{"formula": "C10H10AuN2Se8", "sg": "P-1", "case": "using the C10H10AuN2S8 cell parameters", "xc": "r2SCAN+D3(BJ)", "mean distance to the nearest neighbour [Å]": 1.392, "mean distance from the Se site to its first shell of neighbours [Å]": 1.879}
{"formula": "C6H22Br4N2Sn", "sg": "P-1", "case": "using the C6H22Cl4N2Sn cell parameters", "xc": "r2SCAN+D3(BJ)", "mean distance to the nearest neighbour [Å]": 1.238}
{"formula": "RuNb3", "sg": "P21/m", "case": "using the RuMo3 cell parameters", "xc": "DFT-r2SCAN", "mean distance to the nearest neighbour [Å]": 2.648, "mean distance from the Nb site to its 12 nearest neighbours [Å]": 2.817}
{"formula": "Ti5Te6Se2", "sg": "C2/m", "case": "on the lattice of Hf5Te6Se2", "xc": "DFT-PBEsol", "mean distance to the nearest neighbour [Å]": 2.654, "mean distance from the Ti site to its first shell of neighbours [Å]": 2.838}
{"formula": "Ga7AlSe5S3", "sg": "P3m1", "case": "+4.5% shear deformation between [1-100] and [11-20]", "xc": "HSE06+D3", "mean distance to the nearest neighbour [Å]": 2.392, "shortest distance from Se to its first shell of neighbours [Å]": 2.411, "longest distance from Se to its first shell of neighbours [Å]": 2.452}
{"formula": "Lu2FeO4", "sg": "I4/mmm", "case": "using the La2FeO4 cell parameters", "xc": "DFT-PBEsol", "mean distance to the nearest neighbour [Å]": 2.061, "mean distance from the Lu site to its 9 nearest neighbours [Å]": 2.619}
{"formula": "Mo2SnS6", "sg": "P-3m1", "case": "using the Zr2SnS6 cell parameters", "xc": "r2SCAN+rVV10", "mean distance to the nearest neighbour [Å]": 2.530, "mean distance from the Mo site to its 6 nearest neighbours [Å]": 2.505}
{"formula": "In3Al2As5", "sg": "R3m", "case": "using the In3Al2Sb5 cell parameters", "xc": "DFT-r2SCAN", "mean distance to the nearest neighbour [Å]": 2.714, "mean distance from the As site to its 4 nearest neighbours [Å]": 2.775}
{"formula": "TlCoCrO6", "sg": "P312", "xc": "DFT-r2SCAN", "remark": "doubtful: the cells may be in different spin or electronic states, so their differences needn't come from the stated change", "mean distance to the nearest neighbour [Å]": 1.883}
{"formula": "AgHg5Cu", "sg": "Imm2", "case": "on the lattice of AgAu5Cu", "xc": "DFT-PBEsol", "mean distance to the nearest neighbour [Å]": 2.767, "mean distance from the Hg site to its 12 nearest neighbours [Å]": 2.851}
{"formula": "Pb2ZrSnO6", "sg": "Pmm2", "case": "+2% biaxial strain in (001), no Poisson relaxation", "xc": "DFT-HSE06", "mean distance to the nearest neighbour [Å]": 2.112, "shortest distance from Sn to its first shell of neighbours [Å]": 2.029, "longest distance from Sn to its first shell of neighbours [Å]": 2.134}
{"formula": "LaFe2Sn", "sg": "P63/mmc", "case": "using the LaFe2Ge cell parameters", "xc": "DFT-PBEsol", "mean distance to the nearest neighbour [Å]": 2.493, "mean distance from the Sn site to its 6 nearest neighbours [Å]": 2.399}
{"formula": "Mg2ZnAs2", "sg": "Ibam", "case": "using the Mg2ZnSb2 cell parameters", "xc": "DFT-r2SCAN", "mean distance to the nearest neighbour [Å]": 2.698, "mean distance from the As site to its 7 nearest neighbours [Å]": 2.906}
{"formula": "Zn2Sn2BiAsSb2", "sg": "P1", "case": "+2.4% uniaxial strain along [001], other dimensions held", "xc": "DFT-PBEsol", "mean distance to the nearest neighbour [Å]": 2.599, "shortest distance from Sn to its first shell of neighbours [Å]": 2.680, "longest distance from Sn to its first shell of neighbours [Å]": 2.918}
{"formula": "BaW7O9", "sg": "P4/mmm", "case": "using the BaNb7O9 cell parameters", "xc": "DFT-r2SCAN", "mean distance to the nearest neighbour [Å]": 2.135, "mean distance from the W site to its first shell of neighbours [Å]": 2.105}
{"formula": "C2H8CdI2N4Se2", "sg": "P21/c", "case": "using the C2H8CdI2N4S2 cell parameters", "xc": "HSE06+D3", "mean distance to the nearest neighbour [Å]": 1.401, "mean distance from the Se site to its first shell of neighbours [Å]": 1.874}